r²SCAN run on monoclinic MnAt₂ (C2/m, #12), neutral Mnᵢ, 36-atom cell (remark: doubtful: the moment doesn't fit the electron count, so bands are partly filled on this k-mesh) finished: net spin moment of the cell = 4.389 μB, largest spin moment on one atom = 4.620 μB
r²SCAN run on rhombohedral Mg₂GaBiO₆ (R3, #146), neutral Va_Ga, 40-atom cell finished: net spin moment of the cell = 3 μB, largest spin moment on one atom = 0.629 μB